Relaxed structures from a DFT study of Ge on Al's site next to interstitial H in AlN (P63mc)

They can include metastable forms, forms that only their symmetry keeps from distorting, and reference structures, such as a clean host or a free molecule. Many lattices were held, and may come from another functional. Learned potentials proposed many of the starting structures, and made any amorphous part.

A supercell with the defect (35 Al, 1 Ge, 1 H and 36 N atoms), relaxed in r2SCAN:
73
Lattice="-7.7678 -2.6908 -4.9789 7.7678 2.6908 -4.9789 4.6607 -8.0725 4.9789" pbc="T T T"
N -1.56 -0.807 -8.132
N 1.51 -0.91 -8.044
Al -0.077 -1.856 -7.439
H -1.564 -2.685 -6.859
N 1.55 -4.483 -5.576
N 4.666 -4.477 -5.561
N 3.094 -1.802 -5.589
N 4.664 0.896 -5.584
N -1.558 -4.516 -5.519
N -3.146 -1.773 -5.511
N 0.02 -1.776 -5.524
Al 1.554 -6.274 -4.984
Al 4.658 -6.269 -4.976
Al -0.003 -3.587 -4.968
Al 3.104 -3.587 -4.986
Al -1.536 -0.887 -4.951
Al 1.566 -0.892 -4.971
Al 4.648 -0.906 -5.039
Al 6.215 1.814 -5.036
Al -3.111 -3.612 -4.949
N 4.583 -0.933 -3.153
N -4.642 -6.288 -3.085
N -1.537 -6.303 -3.07
N 1.55 -6.269 -3.084
N 4.667 -6.259 -3.076
N 7.749 -6.271 -3.066
N -3.122 -3.591 -3.066
N -0.003 -3.59 -3.074
N 3.104 -3.59 -3.086
N 6.217 -3.539 -3.062
N -1.562 -0.895 -3.069
N 1.545 -0.896 -3.072
N 7.835 -0.933 -3.142
Al -3.095 -7.179 -2.482
Al 0.02 -7.183 -2.475
Al 6.201 -7.187 -2.479
Al 3.109 -7.128 -2.493
Al -4.693 -4.495 -2.499
Al -1.554 -4.498 -2.5
Al 1.553 -4.484 -2.498
Al 4.674 -4.46 -2.489
Al 7.76 -4.467 -2.483
Al -3.123 -1.79 -2.495
Al -0.005 -1.796 -2.497
Al 3.07 -1.812 -2.487
Al 9.34 -1.804 -2.503
Al 6.233 -1.695 -2.458
Ge 4.807 0.813 -2.437
N -1.562 -9.867 -0.58
N -0.004 -7.167 -0.579
N 3.11 -7.178 -0.593
N 6.227 -7.171 -0.576
N -1.553 -4.481 -0.607
N 1.568 -4.492 -0.611
N 4.664 -4.49 -0.59
N 7.776 -4.496 -0.579
N 10.878 -4.463 -0.61
N -0.003 -1.793 -0.605
N 3.101 -1.792 -0.586
Al -0.042 -8.946 0.026
Al -1.554 -6.257 0.018
Al 1.556 -6.276 0.001
Al 4.67 -6.278 0
Al 7.788 -6.287 0.005
Al 0.014 -3.594 -0.027
Al 3.112 -3.595 -0.003
Al 6.22 -3.609 0.011
Al 1.537 -0.901 0.017
N 1.563 -6.289 1.897
N 4.684 -6.282 1.899
N 7.829 -6.314 1.928
Al 3.117 -7.167 2.482
Al 6.229 -7.188 2.503

A supercell with the defect (35 Al, 1 Ge, 1 H and 36 N atoms), relaxed in HSE06:
73
Lattice="-7.7678 -2.6908 -4.9789 7.7678 2.6908 -4.9789 4.6607 -8.0725 4.9789" pbc="T T T"
N -1.568 -0.813 -8.128
N 1.509 -0.91 -8.044
Al -0.078 -1.856 -7.438
H -1.562 -2.686 -6.841
N 1.55 -4.483 -5.576
N 4.666 -4.477 -5.561
N 3.096 -1.802 -5.589
N 4.664 0.896 -5.584
N -1.558 -4.519 -5.518
N -3.148 -1.772 -5.521
N 0.023 -1.775 -5.523
Al 1.554 -6.274 -4.985
Al 4.658 -6.269 -4.976
Al -3.11 -3.611 -4.952
Al -0.003 -3.586 -4.97
Al 3.104 -3.587 -4.987
Al -1.536 -0.889 -4.955
Al 1.567 -0.891 -4.971
Al 4.649 -0.906 -5.038
Al 6.214 1.813 -5.035
N -4.641 -6.288 -3.084
N -1.537 -6.304 -3.069
N 1.55 -6.269 -3.084
N 4.666 -6.26 -3.076
N 7.749 -6.271 -3.066
N -3.122 -3.59 -3.068
N -0.002 -3.59 -3.074
N 3.105 -3.589 -3.086
N 6.217 -3.539 -3.061
N -1.563 -0.895 -3.07
N 1.546 -0.896 -3.071
N 4.585 -0.923 -3.149
N 7.835 -0.933 -3.142
Al -3.095 -7.18 -2.482
Al 0.02 -7.183 -2.475
Al 6.201 -7.187 -2.479
Al 3.108 -7.13 -2.494
Al -4.693 -4.494 -2.5
Al -1.554 -4.498 -2.501
Al 1.553 -4.484 -2.498
Al 4.674 -4.46 -2.489
Al 7.759 -4.467 -2.483
Al -3.123 -1.79 -2.495
Al -0.005 -1.796 -2.498
Al 3.071 -1.811 -2.488
Al 9.34 -1.804 -2.503
Al 6.233 -1.694 -2.457
Ge 4.801 0.817 -2.44
N -1.563 -9.867 -0.58
N -0.004 -7.167 -0.579
N 3.11 -7.179 -0.593
N 6.227 -7.171 -0.576
N -1.553 -4.481 -0.607
N 1.569 -4.492 -0.611
N 4.664 -4.49 -0.59
N 7.776 -4.496 -0.579
N 10.878 -4.464 -0.609
N -0.004 -1.792 -0.605
N 3.101 -1.792 -0.587
Al -0.042 -8.946 0.026
Al -1.554 -6.256 0.018
Al 1.556 -6.276 0.001
Al 4.669 -6.279 -0.001
Al 7.788 -6.287 0.005
Al 0.015 -3.595 -0.028
Al 3.112 -3.595 -0.003
Al 6.219 -3.611 0.011
Al 1.537 -0.901 0.017
N 1.563 -6.289 1.897
N 4.684 -6.282 1.9
N 7.833 -6.316 1.93
Al 3.117 -7.168 2.481
Al 6.229 -7.188 2.503

A supercell with the defect (35 Al, 1 Ge, 1 H and 36 N atoms), relaxed in PBEsol:
73
Lattice="-7.7678 -2.6908 -4.9789 7.7678 2.6908 -4.9789 4.6607 -8.0725 4.9789" pbc="T T T"
N -1.562 -0.811 -8.131
N 1.509 -0.91 -8.044
Al -0.074 -1.852 -7.44
H -1.562 -2.686 -6.825
N 1.549 -4.483 -5.576
N 4.666 -4.477 -5.56
N 3.095 -1.802 -5.59
N 4.665 0.896 -5.584
N -1.559 -4.52 -5.519
N -3.151 -1.77 -5.511
N 0.023 -1.774 -5.524
Al 1.554 -6.274 -4.985
Al 4.657 -6.269 -4.976
Al -3.11 -3.61 -4.952
Al -0.004 -3.586 -4.973
Al 3.103 -3.587 -4.987
Al -1.538 -0.889 -4.955
Al 1.569 -0.891 -4.97
Al 4.649 -0.906 -5.041
Al 6.215 1.814 -5.038
N 4.585 -0.931 -3.153
N -4.641 -6.288 -3.085
N -1.537 -6.306 -3.069
N 1.55 -6.27 -3.084
N 4.667 -6.26 -3.075
N 7.748 -6.27 -3.063
N -3.122 -3.591 -3.067
N -0.003 -3.59 -3.076
N 3.105 -3.59 -3.086
N 6.217 -3.538 -3.061
N -1.563 -0.895 -3.069
N 1.546 -0.896 -3.071
N 7.832 -0.931 -3.141
Al -3.095 -7.18 -2.481
Al 0.02 -7.185 -2.475
Al 6.201 -7.187 -2.478
Al 3.109 -7.128 -2.493
Al -4.693 -4.494 -2.502
Al -1.554 -4.499 -2.503
Al 1.553 -4.483 -2.5
Al 4.674 -4.46 -2.49
Al 7.759 -4.466 -2.482
Al -3.124 -1.789 -2.496
Al -0.005 -1.796 -2.5
Al 3.071 -1.812 -2.487
Al 9.34 -1.804 -2.503
Al 6.232 -1.699 -2.459
Ge 4.805 0.814 -2.437
N -1.564 -9.867 -0.58
N -0.004 -7.166 -0.579
N 3.11 -7.179 -0.592
N 6.227 -7.17 -0.575
N -1.552 -4.481 -0.609
N 1.568 -4.492 -0.611
N 4.663 -4.49 -0.591
N 7.776 -4.497 -0.578
N 10.878 -4.462 -0.61
N -0.003 -1.793 -0.606
N 3.101 -1.791 -0.586
Al -0.045 -8.944 0.028
Al -1.554 -6.256 0.017
Al 1.556 -6.275 0.001
Al 4.669 -6.279 -0.001
Al 7.789 -6.288 0.006
Al 0.014 -3.594 -0.03
Al 3.112 -3.595 -0.004
Al 6.219 -3.613 0.012
Al 1.537 -0.9 0.016
N 1.562 -6.289 1.897
N 4.685 -6.282 1.899
N 7.835 -6.317 1.931
Al 3.117 -7.167 2.479
Al 6.231 -7.188 2.503

A supercell with the defect (35 Al, 1 Ge, 1 H and 36 N atoms), relaxed in RPBE:
73
Lattice="-7.7678 -2.6908 -4.9789 7.7678 2.6908 -4.9789 4.6607 -8.0725 4.9789" pbc="T T T"
N -1.556 -0.806 -8.134
N 1.509 -0.91 -8.044
Al -0.074 -1.854 -7.44
H -1.561 -2.686 -6.833
N 1.549 -4.483 -5.576
N 4.666 -4.477 -5.56
N 3.095 -1.803 -5.591
N 4.665 0.896 -5.583
N -1.559 -4.521 -5.518
N -3.151 -1.77 -5.504
N 0.024 -1.774 -5.523
Al 1.554 -6.274 -4.985
Al 4.657 -6.268 -4.976
Al -3.109 -3.611 -4.951
Al -0.004 -3.586 -4.973
Al 3.103 -3.587 -4.987
Al -1.536 -0.889 -4.954
Al 1.569 -0.89 -4.97
Al 4.649 -0.907 -5.043
Al 6.216 1.814 -5.04
N 4.585 -0.938 -3.155
N -4.641 -6.289 -3.085
N -1.538 -6.305 -3.069
N 1.549 -6.27 -3.084
N 4.668 -6.258 -3.075
N 7.747 -6.27 -3.062
N -3.123 -3.592 -3.065
N -0.003 -3.59 -3.076
N 3.104 -3.591 -3.086
N 6.217 -3.537 -3.061
N -1.563 -0.895 -3.068
N 1.546 -0.895 -3.071
N 7.834 -0.932 -3.142
Al -3.095 -7.18 -2.481
Al 0.019 -7.183 -2.475
Al 6.201 -7.188 -2.478
Al 3.109 -7.126 -2.492
Al -4.694 -4.495 -2.502
Al -1.554 -4.499 -2.504
Al 1.552 -4.484 -2.5
Al 4.675 -4.459 -2.49
Al 7.759 -4.466 -2.482
Al -3.124 -1.789 -2.496
Al -0.005 -1.797 -2.5
Al 3.069 -1.814 -2.486
Al 9.341 -1.805 -2.503
Al 6.233 -1.698 -2.458
Ge 4.804 0.815 -2.438
N -1.564 -9.867 -0.58
N -0.005 -7.166 -0.578
N 3.11 -7.179 -0.592
N 6.227 -7.17 -0.575
N -1.552 -4.481 -0.609
N 1.569 -4.492 -0.611
N 4.663 -4.491 -0.591
N 7.776 -4.496 -0.579
N 10.878 -4.462 -0.61
N -0.002 -1.793 -0.606
N 3.101 -1.791 -0.585
Al -0.046 -8.943 0.029
Al -1.554 -6.256 0.018
Al 1.556 -6.276 0.001
Al 4.668 -6.279 -0.001
Al 7.788 -6.287 0.004
Al 0.014 -3.594 -0.03
Al 3.112 -3.595 -0.004
Al 6.219 -3.613 0.012
Al 1.537 -0.901 0.016
N 1.562 -6.29 1.897
N 4.684 -6.281 1.899
N 7.828 -6.313 1.929
Al 3.117 -7.167 2.479
Al 6.228 -7.187 2.503
